Heusler FeCo2Sn by r2SCAN+rVV10 -> near-Fermi-level density of states (DOS, window half-width ≈ 0.2 eV) 0.144 states/eV per atom, spin polarisation near the Fermi level 96.72 %, maximum site-projected spin moment 3.202 μ_B
wurtzite MgTe [P63mc], at 2 GPa by PBEsol -> softest optical mode frequency at q = 0 (negative if unstable) 31.06 cm^-1, average κL at 300 K 4.520 W/m·K, κph(300 K) perpendicular to the c axis 4.232 W/m·K, c-axis lattice thermal conductivity at 300 K 5.098 W/m·K, isotopically pure lattice thermal conductivity κ_pure at 300 K, averaged over x, y and z 4.625 W/m·K
InFeB2O6 [R-3], +2% uniaxial strain along [11-20] by r2SCAN (remark: not the ground state) -> calculated Eg 1.64 eV
Mg3CdHg2Se2Te4 [P1] by HSE06 -> cell volume per atom 32.1 Å³/atom
tin ditelluride [P-3m1] by BEEF-vdW -> softest optical mode frequency at q = 0 (negative if unstable) 90.30 cm^-1
MgCd3S2Se2 [R3m], at 1.5 GPa by vdW-DF3-opt1 -> cell volume per atom 25.5 Å³/atom
Si5C3 [I-42m], +3% uniaxial strain along [001] by PBEsol -> cell volume per atom 12.5 Å³/atom
Cu2Sb-type manganese aluminum germanide, -2% uniaxial strain along [001] by r2SCAN -> unit cell dimension a 3.879 Å, c-axis length 5.858 Å, density 5.824 g/cc, average distance from each atom to its closest neighbor 2.492 Å, minimum first-shell coordination distance d_min of Mn 2.544 Å, distance from manganese to the furthest atom in its first coordination sphere 2.743 Å; vs observed: unstrained MnAlGe (Cu2Sb type, P4/nmm): a = 3.914, c = 5.933 Å; unstrained MnAlGe (tetragonal, P4/nmm): density = 5.65 g/cm³
Ca2LaNbO6 [R3], -2% biaxial strain in the (0001) plane by PBEsol -> static εr 20.5; vs observed: unstrained Ca(La0.5Nb0.5)O3 (alloy, perovskite, P21/c): static permittivity = 23 (ceramic, microwave frequency)
InGa2Sb3 [C222] by PBEsol -> calculated Eg 0.00 eV
gallium antimonate [P2/c] by PBEsol -> Hill-averaged shear modulus GH 94.64 GPa, VRH Young's modulus 244.3 GPa, Poisson's ratio (Voigt–Reuss–Hill average) 0.291, polycrystalline longitudinal sound velocity 6.952 km s⁻¹, aggregate shear-wave velocity VS 3.775 km s⁻¹
BaSb2As2O11 [R-3m] by LDA -> heat of formation -1.80 eV per atom